We ran DFT-PBE on holmium nickelate perovskite (Pnma) and found that its rigidity modulus is 72 GPa and its Young modulus is 192 GPa.
When NbIrGe (Pnma) is calculated with DFT-r2SCAN, the rigidity modulus is 103 GPa and the Young modulus is 269 GPa.
When LiScTl (P63/mmc) is calculated with DFT-r2SCAN, the rigidity modulus is 31 GPa and the Young modulus is 77 GPa.
When EuIrSb (Pnma) is calculated with DFT-r2SCAN, the rigidity modulus is 42 GPa and the Young modulus is 111 GPa.
When orthorhombic PdSn is calculated with DFT-r2SCAN, the rigidity modulus is 40 GPa.
We ran r2SCAN+rVV10 on CaH2HfO4 (P21/c) and found that its rigidity modulus is 70 GPa and its Young modulus is 180 GPa.
When C2GdMo (Pnma) is calculated with DFT-r2SCAN, the rigidity modulus is 103 GPa and the Young modulus is 264 GPa.
We ran DFT-r2SCAN on ε-Au3In and found that its rigidity modulus is 18 GPa and its Young modulus is 53 GPa.
We ran DFT-r2SCAN on TaTc2Si (Fm-3m) and found that its rigidity modulus is 114 GPa and its Young modulus is 300 GPa.
We ran DFT-r2SCAN on beta1-Cu3Al (Fm-3m) and found that its rigidity modulus is 43 GPa.
We ran DFT-r2SCAN on BiInO3 (bismuth indate) (Pna21) and found that its rigidity modulus is 48 GPa and its Young modulus is 125 GPa.
When In2TiV (P4/mmm) is calculated with DFT-r2SCAN, the rigidity modulus is 47 GPa and the Young modulus is 121 GPa.